Computed values

monoclinic Cs2GdInO4 (#4); r2SCAN meta-GGA; E_f -2.21 eV/atom
hexagonal La7Ir3 (#186); DFT (PBE); E_f -0.57 eV/atom
tetragonal OsGaGe (#129); r2SCAN meta-GGA; E_f -0.05 eV/atom
monoclinic LiPO3 (#9); DD-r²SCANH; DD-r²SCANH E_g(min. direct) − E_g(fundamental) 0.02 eV
orthorhombic Co5Ga3 (#65); r2SCAN meta-GGA; highest magnetic moment on any atom 2.21 Bohr magnetons; net magnetization 0.76 T; absolute spin polarisation at the Fermi level 43 %; E(lowest non-FM order) − E(FM) 39 meV per magnetic atom
USi2 (I41/amd); r2SCAN meta-GGA (remark: the magnetic order is undecided); highest magnetic moment on any atom 2.14 Bohr magnetons; net magnetization 0.00 T; absolute spin polarisation at the Fermi level 0.0 %; E(lowest non-FM order) − E(FM) -2 meV per magnetic atom
hexagonal K3Mo2Cl9 (#176); r²SCAN+rVV10; magnetization M 0.00 μB/atom
tetragonal BiCuOI2 (#129); r²SCAN+rVV10; mean atomic volume 25.1 Å³ per atom
tetragonal LiTaNi2Sb2 (#122); HSE06 hybrid DFT; computed band gap 0.69 eV
AcOI (P4/nmm); HSE06 hybrid DFT; computed band gap 4.78 eV
tetragonal MgGa2Te4 (#82); HSEsol; mean atomic volume 31.5 Å³ per atom
orthorhombic Sr2Si (#62); DFT (PBE); crystal density 3.36 g/cm³; energy above the convex hull of competing phases -17 meV per atom; E_coh per atom 2.97 eV/atom
orthorhombic PbB2O3F2 (#45); DFT (PBEsol); E_f -2.43 eV/atom
TlIn(SeO4)2 (P321); r2SCAN meta-GGA; magnetization M 0.00 μB/atom
CaSO4·2H2O (C2/c); r2SCAN meta-GGA; crystal density 2.34 g/cm³; energy above the convex hull of competing phases 3 meV per atom; E_coh per atom 4.33 eV/atom [expt.: density = 2310 kg/m³ (gypsum, X-ray density)]
orthorhombic GdLuS3 (#62); r2SCAN meta-GGA; mean atomic volume 23.0 Å³ per atom